First-principles data

We ran r2SCAN+D3(BJ) on BiPSe₂I₂ (Pm, no. 6) and found that its calculated direct gap Eg,dir is 1.293 eV. When Cd₄Se₃Te (P3m1, no. 156) is calculated with DFT (PBEsol) (remark: doubtful: the gap is so narrow that the bands may be crossed or inverted), the calculated bandgap energy is 0.1 eV.